We ran GGA-PBEsol on Mg2RuIn (P63/mmc) and found that its formation energy is -0.03 eV per atom.
We ran HSE on AlNbO4 (aluminium niobate) (P21212) and found that its formation energy is -2.91 eV per atom.
We ran SevenNet-0 (machine-learned potential) on SnPb5O8 (P2/m) and found that its formation energy is -1.21 eV per atom.
When ordered CuAl0.5Ga0.5SeTe (C2) is calculated with r²SCAN, the formation energy is -0.50 eV per atom.
When Hf5TiN5 (C2/m) is calculated with r²SCAN+SOC (remark: doubtful: it includes the strain energy of another functional's geometry), the formation energy is -1.72 eV per atom.
When La6Ni4N6Sb3P (Amm2) is calculated with HSE, the formation energy is -0.97 eV per atom.
We ran r²SCAN on BaGa4O7 (Pmn21) and found that its formation energy is -2.28 eV per atom.
We ran SCAN on K2Li2TiSe4 (C222) (remark: doubtful: it includes the strain energy of another functional's geometry) and found that its formation energy is -1.43 eV per atom.
When ordered Zr2Al0.75In0.25 (Imm2) is calculated with r²SCAN+SOC (remark: doubtful: it includes the strain energy of another functional's geometry), the formation energy is -0.39 eV per atom.
We ran TM on CaPt2GaSi (P4/nmm) (remark: doubtful: it includes the strain energy of another functional's geometry) and found that its formation energy is -0.88 eV per atom.
When Sc4CuAg5 (Cmmm) is calculated with r²SCAN, the formation energy is -0.26 eV per atom.
We ran GGA-PBEsol on Nb2Cu3Al (P63/mmc) and found that its formation energy is -0.12 eV per atom.
We ran r²SCAN on TaNi4P2 (P42/mnm) and found that its formation energy is -0.60 eV per atom.
When 1T-NbTe2 (P-3m1) is calculated with r²SCAN (remark: doubtful: it includes the strain energy of another functional's geometry), the formation energy is -0.50 eV per atom.
We ran HSE on LaNiSiN (P4/nmm) (remark: doubtful: it includes the strain energy of another functional's geometry) and found that its formation energy is -1.12 eV per atom.
When Ta3Nb2V2N7 (P3m1) is calculated with r²SCAN+D3(BJ), the formation energy is -1.35 eV per atom.
When Hf5Zr2N2 (C2/m) is calculated with MS-PBEl (remark: doubtful: it includes the strain energy of another functional's geometry), the formation energy is -0.75 eV per atom.
We ran GGA-PBEsol on Hf5C4N (I4/m) and found that its formation energy is -1.23 eV per atom.
When a two-dimensional crystal of V2Te3 (C2/m) (1L nanosheet) is calculated with DFT-LDA (remark: doubtful: it includes the strain energy of another functional's geometry), the formation energy is -0.27 eV per atom.
When CuAgAu2In2Al2Te8 (C2) is calculated with PET-OMAD-S (machine-learned potential), the formation energy is -0.20 eV per atom.
When Ni6In2N (Fm-3m) is calculated with r²SCAN, the formation energy is -0.13 eV per atom.
When La2Cu6Al (P-3m1) is calculated with GGA-PBEsol, the formation energy is -0.15 eV per atom.
When Au6In2BiSb3 (Pm) is calculated with HSE (remark: doubtful: it includes the strain energy of another functional's geometry), the formation energy is -0.10 eV per atom.
When InGaAs2 (P-4m2) is calculated with r²SCAN+D3(BJ)-ATM, the formation energy is -0.39 eV per atom.
When Mg3Ir2PdIn3 (P-62m) is calculated with PET-OMat-S (machine-learned potential), the formation energy is -0.32 eV per atom.
We ran GGA-PBEsol on NiAg2Cu3Ir (Cm) and found that its formation energy is 0.25 eV per atom.
When TiIr2In (P4/mmm) is calculated with optB86b-vdW (remark: doubtful: it includes the strain energy of another functional's geometry), the formation energy is -0.56 eV per atom.
When Ti3Pd2 (P4/mmm) is calculated with GGA-PBEsol, the formation energy is -0.46 eV per atom.
We ran r²SCAN on GdNbO4 (gadolinium niobate) (C2/c) and found that its formation energy is -3.41 eV per atom.
When LaSm3N4 (Pm-3m) is calculated with MACE-MPA-0 (machine-learned potential), the formation energy is -1.48 eV per atom.
When Nb5WMn4 (P4/mmm) is calculated with MACE-MPA-0 (machine-learned potential), the formation energy is -0.11 eV per atom.
When Y6In2C (Fm-3m) is calculated with MACE-MPA-0 (machine-learned potential), the formation energy is -0.46 eV per atom.